orthorhombic Br2 Li1 O4 Sb3 (No. 38) / SevenNet-l3i5+D3(BJ) (machine-learned potential) / volume 17.2 Å³/atom
tetragonal As2 Si1 Sr1 (No. 122) / PET-OMat-S (machine-learned potential) / shear modulus (Hill average) 16.52 GPa / Young's modulus (Hill average) 43.96 GPa / elastic constant C11 106.0 GPa / elastic constant C12 40.16 GPa / elastic constant C13 29.52 GPa / elastic constant C33 38.13 GPa
tetragonal As1 Sc1 Te1 (No. 129) / DFT-PBEsol / lowest optical phonon at the zone centre (negative if imaginary) 71.99 cm⁻¹
tetragonal C1 Si6 Sn1 (No. 111), (001) plane strained biaxially by -1.2% / DFT-r2SCAN / calculated band gap 0.00 eV
rhombohedral B2 O6 Sn1 Ti1 (No. 148) / WC / volume 11.0 Å³/atom
orthorhombic ordered Zn0.75Cd0.25O (No. 47) / MACE-MPA-0 (machine-learned potential) (remark: without LO-TO splitting) / highest zone-center phonon frequency 497 cm-1
monoclinic Cd2 S3 Se1 Zn2 (No. 5) / DFT-HSE06 / calculated band gap 2.37 eV
monoclinic Hg3 S1 Te4 Zn2 (No. 8) / Stillinger-Weber (force field) / shear modulus (Hill average) 17.13 GPa / Young's modulus (Hill average) 46.14 GPa / Poisson's ratio (Hill average) 0.347 / longitudinal speed of sound in a polycrystal 3.197 km/s / transverse speed of sound in a polycrystal 1.546 km/s / elastic Debye temperature 167.3 K
O1 Zn1, uniaxially strained by +1% along [11-20] / DFT-HSE06 / calculated smallest direct gap 2.497 eV / energy relative to the unstrained cell 0.483 meV/atom / uniaxial stress, positive in tension 1.301 GPa; vs experiment: unstrained O1 Zn1 (P63mc): band gap 3.2 eV (bulk)
tetragonal As1 Ca4 Cl1 S1 Se1 (No. 119), uniaxially strained by -0.5% along [100] / HLE17 / calculated band gap 1.90 eV
rhombohedral ordered Ga0.25Al0.75Sb (No. 160) / SCAN0 / calculated smallest direct gap 1.891 eV
cubic Ba2 Bi1 La1 O6 (No. 225) / DFT-PBEsol / volume 17.0 Å³/atom
cubic Au1 Zn2 Zr1 (No. 225) / vdW-DF-cx / formation energy -0.36 eV/atom
tetragonal As1 Ta1 (No. 109) / MS-B86bl / volume 17.2 Å³/atom
rhombohedral Lu6 S12 Te1 (No. 148) / DFT-r2SCAN / bulk modulus 74 GPa
monoclinic Mo1 Re2 S5 Se1 (No. 8) / r²SCAN+D3(BJ) / density 7.130 g/cm³ / mean distance to the nearest neighbour 2.377 Å / lattice constant a 17.21 Å / lattice constant b 3.092 Å / lattice constant c 6.494 Å / β of the conventional cell 107.5 °
orthorhombic Cu2 O6 Si1 Sn1 (No. 25) / DFT-PBEsol (remark: not the ground state; doubtful: it relaxed to a cell whose proportions differ from the given one's by over 8%; without LO-TO splitting) / highest zone-center phonon frequency 891 cm-1
1T-VTe2 (P-3m1), -3% biaxial strain in the (0001) plane / rVV10 / lowest optical phonon at the zone centre (negative if imaginary) 97.34 cm⁻¹
monoclinic Al1 La2 Lu1 O6 (No. 14) / PBE0 / calculated band gap 6.86 eV
monoclinic As1 Ga1 Na1 (No. 12), (001) plane strained biaxially by -3% / DFT-HSE06 / calculated band gap 1.00 eV
rhombohedral Mg1 S3 Se2 Zn4 (No. 160) / DFT-r2SCAN / formation energy -1.06 eV/atom
cubic Mg1 Rh4 Sr1 (No. 216) / DFT-PBEsol / bulk modulus 144 GPa
tetragonal Cu1 Hf1 Zr2 (No. 123) / DFT (LDA) / bulk modulus 124 GPa
hexagonal Lu1 O3 Sc1 (No. 187) / DFT-r2SCAN / mean electron effective mass 0.47 m_e
tetragonal Au1 Pd1 Zr4 (No. 97) / DFT-HSE06 / lowest optical phonon at the zone centre (negative if imaginary) 101.3 cm⁻¹
OsP4 (C2221) / OFR2 / mean electron effective mass 0.35 m_e
orthorhombic Ba2 Ga1 Hg3 (No. 25) / PET-OMat-S (machine-learned potential) (remark: doubtful: it relaxed to a cell whose proportions differ from the given one's by over 8%) / volume 33.3 Å³/atom
hexagonal Ga1 Ni2 Zn1 (No. 194) / DFT (LDA) (remark: doubtful: it includes the strain energy of another functional's geometry) / formation energy -0.26 eV/atom
tetragonal Ag1 Au2 Ru1 (No. 119) / DFT-r2SCAN / net magnetic moment 0.55 μB/atom
hexagonal Al1 Hf1 Pd2 (No. 194) / DFT-r2SCAN / density of states within about 0.2 eV of the Fermi level 0.512 states/eV per atom
chalcopyrite AuInS2 / DFT-r2SCAN (remark: without LO-TO splitting) / highest zone-center phonon frequency 312 cm-1
rhombohedral Al2 Se6 Zn3 (No. 146) / DFT-r2SCAN / lattice constant a 6.871 Å / lattice constant c 19.32 Å / density 4.564 g/cm³ / mean distance to the nearest neighbour 2.396 Å / mean distance from Zn to its 4 nearest neighbours 2.459 Å